DFT-PBEsol predicts that the (001) surface plane of B20 rhodium monogermanide (P2_13, #198) (thickness t = 9.7 Å) has a ⟨d_NN⟩ of 2.476 Å, a slab thickness between the outermost nuclei of 7.961 Å and a smallest interatomic separation of 2.449 Å.
optB88-vdW gives a (10-11) thin film of LiNbO3 (lithium metaniobate) (approximately 9 Å thick, with Se on the outermost O sites) an ionization energy of 6.7 eV.
DFT-PBEsol gives Si_{Ga} (site 3 of 4) in Ga6As5Sb (R3, #146) (1-in-12 replacement) a cell length a of 7.025 Å, a c-axis lattice parameter of 19.90 Å, an average distance from the dopant site to its 4 nearest neighbors of 2.433 Å and a ΔV/V (per-atom volumes) of 0.078 %.
r²SCAN+rVV10 predicts that Cd_{In} in chalcopyrite copper indium selenide (I-42d, #122) (1-in-8 replacement) has a substitutional energy of 0.3 eV.
DFT-PBE gives the (10-10) surface plane of MnNiTe2 (P-3m1, #164) (thickness t = 14.1 Å) a ⟨d_NN⟩ of 2.668 Å, a slab thickness between the outermost nuclei of 12.97 Å and a smallest interatomic separation of 2.593 Å.
DFT-PBEsol predicts that the (001) surface plane of CoNiGeSi (P2_1/m, #11) (thickness t = 5.8 Å) has a work function φ of 4.5 eV.
DFT-PBEsol gives the (11-20) surface plane of 2H-aluminium nitride (thickness t = 6.2 Å) a γ_surf of 2.4 J m⁻².
DFT (LDA) gives V_{Se}^{0} in a sheet of HfSe2 (hafnium(IV) selenide) (36 atoms per supercell) a work function φ of 5.0 eV.